Computed values

Experimentally, Sr2N (R-3m) has a density of 3.547 g/cm³ (X-ray). At the r2SCAN+rVV10 level, Sr₂N (space group P3̄m1) shows a density of 3.57 g cm⁻³, a formation energy with respect to competing phases of -91 meV per atom, a cohesive energy (E_coh) of 3.62 eV atom⁻¹ and a density of states at the Fermi energy of 0.28 per eV per atom. According to DFT-r2SCAN, CdFeS2 (space group I-42d) has a density of 4.35 g cm⁻³, a formation energy with respect to competing phases of 51 meV per atom and a cohesive energy (E_coh) of 3.54 eV atom⁻¹. At the r2SCAN+rVV10 level, SiNF7 (space group R3m) shows a density of 2.03 g cm⁻³, a formation energy with respect to competing phases of 27 meV per atom and a cohesive energy (E_coh) of 3.87 eV atom⁻¹. According to DFT-r2SCAN, YFe2H4 (space group I41/a) has a density of 5.47 g cm⁻³, a formation energy with respect to competing phases of 203 meV per atom, a cohesive energy (E_coh) of 3.47 eV atom⁻¹ and a density of states at the Fermi energy of 0.26 per eV per atom. According to r2SCAN+rVV10, Tl2CdSnTe4 (space group I-42m) has a density of 7.27 g cm⁻³. At the DFT-r2SCAN level, ScMnIn (space group Imma) shows a density of 5.85 g cm⁻³, a formation energy with respect to competing phases of 88 meV per atom, a cohesive energy (E_coh) of 3.50 eV atom⁻¹ and a density of states at the Fermi energy of 0.64 per eV per atom. At the DFT-r2SCAN level, ordered Cs₀.₅K₀.₅TcN₂ (space group I4̄) shows a density of 4.63 g cm⁻³, a formation energy with respect to competing phases of 21 meV per atom, a cohesive energy (E_coh) of 4.45 eV atom⁻¹ and a density of states at the Fermi energy of 0.40 per eV per atom. At the DFT-r2SCAN level, Ba2Ca3AuSb3 (space group P63/mcm) (no spin) shows a density of 5.24 g cm⁻³, a cohesive energy (E_coh) of 3.53 eV atom⁻¹ and a density of states at the Fermi energy of 0.05 per eV per atom.